First-principles data

| compound | space group | system | method | result |
|---|---|---|---|---|
| trigonal Ca3Nb2TiO9 | P-3m1, #164 | - | optB86b-vdW | density of states within about 0.4 eV of the Fermi energy 0.219 states/eV per atom |
| tetragonal NbW5Mo2 | P4/mmm, #123 | - | hybrid DFT (HSE06) | density of states within about 0.4 eV of the Fermi energy 0.330 states/eV per atom |
| monoclinic CuSnSiP3 | Cm, #8 | - | DFT (PBEsol) | density of states within about 0.4 eV of the Fermi energy 0.169 states/eV per atom |
| monoclinic ordered Cu2Al0.5In0.5S3 | Cm, #8 | +1% [001] uniaxial strain | rev-vdW-DF2 | density of states within about 0.4 eV of the Fermi energy 0.526 states/eV per atom |
| InAl5P3Sb3 | P3m1 | +1.6% biaxial strain in the (0001) plane | DFT (PBEsol) | density of states within about 0.4 eV of the Fermi energy 0.070 states/eV per atom; E(ε) − E(0) 4.790 meV/atom; average in-plane stress (tensile positive) 1.886 GPa |
| orthorhombic Ti3TaC3 | Cmcm, #63 | - | DFT (PBEsol) | density of states within about 0.4 eV of the Fermi energy 0.359 states/eV per atom; Voigt–Reuss–Hill shear modulus 145.9 GPa; VRH Young's modulus 363.7 GPa; Poisson's ratio (Hill) 0.246; polycrystalline longitudinal elastic wave velocity v_l 7.590 km s⁻¹; transverse sound velocity v_t of the polycrystalline aggregate 4.404 km s⁻¹ |
| tetragonal USbBi | P4/nmm, #129 | (001) in-plane biaxial strain of +2.4% | LDA+SOC | density of states within about 0.4 eV of the Fermi energy 1.804 states/eV per atom; maximum spin magnetic moment on a single atom 1.499 μ_B; maximum absolute site-resolved orbital moment m_orb 2.884 μ_B |
| trigonal Ba3Sc2ZrO9 | P-3m1, #164 | - | TM | density of states within about 0.4 eV of the Fermi energy 0.805 states/eV per atom |
| hexagonal VS | P6_3mc, #186 | ↑↑↓↓ | DFT (r2SCAN) | density of states within about 0.4 eV of the Fermi energy 0.519 states/eV per atom; maximum spin magnetic moment on a single atom 2.157 μ_B |
| tetragonal Nb2CoIrNi8 | P-4m2, #115 | -0.8% [100] uniaxial strain | DFT (PBEsol) | density of states within about 0.4 eV of the Fermi energy 1.087 states/eV per atom; spin polarization near the Fermi level -27.04 %; maximum spin magnetic moment on a single atom 1.436 μ_B; E(ε) − E(0) 0.832 meV/atom; uniaxial tensile stress (negative in compression) -2.652 GPa |
| orthorhombic Ti3Pd4Si4 | Immm, #71 | - | r²SCAN+rVV10 | density of states within about 0.4 eV of the Fermi energy 0.515 states/eV per atom |
| orthorhombic Mo3VSe8 | Imm2, #44 | - | MS0 | density of states within about 0.4 eV of the Fermi energy 0.325 states/eV per atom |